Computed values

With scalar-relativistic Hartree-Fock, we obtain for a free pair of neutral helium and yttrium atoms (lowest-lying state found, central collision (b = 0), energy in the centre-of-mass frame) (remark: not checked against measurements) a turning-point distance for a collision energy of 1 eV of 1.906 Å, a turning-point distance for a collision energy of 3 eV of 1.560 Å, a turning-point distance for a collision energy of 10 eV of 1.240 Å, a turning-point distance for a collision energy of 30 eV of 0.943 Å, a turning-point distance for a collision energy of 100 eV of 0.648 Å and a turning-point distance for a collision energy of 300 eV of 0.4403 Å.

With detailed balance with unit sticking on r2SCAN+rVV10//rev-vdW-DF2, we obtain for adsorbed Al(CH3)3 on Al/Sc-terminated Al3Sc(111) (remark: the same calculation in rev-vdW-DF2 missed its lab check on binding energies) a log10 of the desorption rate constant in s⁻¹ at 200 °C of 5.9, a log10 of the desorption rate constant in s⁻¹ at 300 °C of 7.9 and a log10 of the desorption rate constant in s⁻¹ at 400 °C of 9.3.